Calculated properties

thermal AB-cycle ALD of Ti5Si3 (A = Ti(CH3)Cl3, B = SiH3N(CH3)2) on Si/Ti-terminated Ti5Si3(0001), doses: 10 Pa for 2 s then 100 Pa for 10 s, with 5 s purges
functional: a mean-field microkinetic model on RPBE//rev-vdW-DF2 (worse than guessing on published processes)
remark: this model missed its lab check; growth from the precursor alone may be false; the model has no sink for the precursor's carbon, so any that stays limits growth; saturation is unsure, as dense layers rebuild the surface; no growth of Ti5Si3, with solid TiH2 favoured; that may be false, as this functional puts deposition too far uphill
net Si loading per cycle at T = 100 °C: 0.00 atoms/nm²
net Ti loading per cycle at T = 100 °C: 0.00 atoms/nm²